Simulation summary

amorphous Si<sub>28</sub>B<sub>6</sub>P<sub>4</sub>O<sub>75</sub> (BPSG, 3 B : 2 P : 14 Si), reaction B-O + H2 → B-H + H-O of one molecule with one B-O bond, lowest value found among bonds of this type
functional: rev-vdW-DF2 on r2SCAN+rVV10 geometries
remark: the same calculation in r2SCAN+rVV10 missed its lab check on reaction energies; the glass is a bond-switching model
energy change on reaction, starting from the free gas and the gas-free glass (negative when favoured): 0.42 eV

C–I bond cleavage in chemisorbed CI, leaving C and I adatoms on Ru(0001)
functional: rev-vdW-DF2
remark: not checked against measurements
ΔE of reaction with adsorbates at infinite separation: -1.91 eV

reaction C2H2* → 2 CH* on Ni/Si-terminated NiSi(010) (axes b < a < c)
functional: RPBE//rev-vdW-DF2
remark: not checked against measurements
ΔE of reaction with adsorbates at infinite separation: 0.07 eV

a-Al<sub>2</sub>O<sub>3</sub> with a surface OH coverage of 7.2 per nm², reaction Hhfac → hfac* + H* (by O-H scission; Hhfac = hexafluoroacetylacetone (enol)), lateral cell area: 1.11 nm²
functional: ωB97M-V//r2SCAN+rVV10
remark: not checked against measurements; one patch of a glass that a learned potential made; the path is probably at a poor site; the slab has a lower form
reaction energy to the adsorbed products, relative to the separated reactants: -1.06 eV

c-[C(C)CHCHCHCH]* + O* → c-[C(C)CCHCHCH]* + OH* on Rh(111)
functional: r2SCAN+rVV10//rev-vdW-DF2
remark: not checked against measurements; the slab's lower magnetic state isn't used
ΔE of reaction with adsorbates at infinite separation: 0.90 eV

CH<sub>3</sub>NH<sub>2</sub>(ads) → CH<sub>3</sub>NH(ads) + H(ads) on the Mo(110) surface
functional: optB88-vdW//rev-vdW-DF2
remark: not checked against measurements
ΔE of reaction with adsorbates at infinite separation: -0.79 eV

amorphous Si3N4 with 4.3 NH2 and 4.3 NH per nm², reaction N-H* + Ru(dmpd)2 → N-Ru(dmpd)* + Hdmpd (Ru(dmpd)2 = bis(2,4-dimethylpentadienyl)ruthenium), 1.16 nm² cell
functional: HSE06-D3(BJ)//r2SCAN+rVV10
remark: not checked against measurements; its edge-sharing tetrahedra may be unusually reactive; one patch of a glass that a learned potential made; the slab has a lower form
reaction energy to the adsorbed products, relative to the separated reactants: -0.21 eV
reaction energy from the separated reactants to the separated products: 1.12 eV
ΔE<sub>r</sub> for non-interacting reactants going to non-interacting products, with the surface annealed: 1.01 eV
reaction energy for desorption of the gaseous product: 1.34 eV

IrHF<sub>5</sub>(ads) → IrF<sub>5</sub>(ads) + H(ads) on the Ir(111) surface
functional: r2SCAN+rVV10//rev-vdW-DF2
remark: this method puts whole depositions too far uphill
ΔE of reaction with adsorbates at infinite separation: -0.78 eV

hydroxylated m-ZrO<sub>2</sub>(-111) with 4.5 bridging OH groups per nm², reaction O-H* + (O)2Zr(NMe2)2* → (O)3Zr(NMe2)* + HNMe2 (later ligand exchange; following O-H* + Zr(NMe2)4 → O-Zr(NMe2)3* + HNMe2 and then O-H* + O-Zr(NMe2)3* → (O)2Zr(NMe2)2* + HNMe2; the grafted Zr is bonded to four O of the surface), 1.33 nm² slab cell
functional: r2SCAN+rVV10
remark: not checked against measurements; the initial surface has a lower form
ΔE<sub>rxn</sub> (separated products, best site found): 0.75 eV

a-SiO<sub>2</sub> with a surface OH coverage of 4.1 per nm², reaction O-[C6H12BO2]* + MoO2Cl2 → O-MoOCl2(O[C6H12BO2])* at a full inhibitor layer of pinacolborane (bound by HBpin + H* → BC6H12O2* + H2; 2.8 per nm²), lateral cell area: 1.45 nm²
functional: r2SCAN+rVV10
remark: not checked against measurements; one patch of a glass that a learned potential made; the reference layer relaxed to a lower form; the slab has a lower form
reaction energy to the adsorbed products, relative to the separated reactants: -0.23 eV

a-Si<sub>2</sub>N<sub>2</sub>O surface with 1.7 NH<sub>2</sub> nm⁻², 3.4 OH nm⁻² and 3.4 NH nm⁻², reaction N-H* + SiH3Cl → N-SiH3* + HCl, lateral cell area: 1.18 nm²
functional: HSE06-D3(BJ)//r2SCAN+rVV10
remark: not checked against measurements; its edge-sharing tetrahedra may be unusually reactive; one patch of a glass that a learned potential made; the slab has a lower form
reaction energy from the separated reactants to the separated products: 0.33 eV

reaction Mo((CH3)3CN)(N(CH3)2)* → Mo(N(CH3)2)* + (CH3)3CN* on Si-terminated tetragonal MoSi2(112)
functional: RPBE//rev-vdW-DF2
remark: this method puts whole depositions too far uphill
ΔE of reaction with adsorbates at infinite separation: 0.27 eV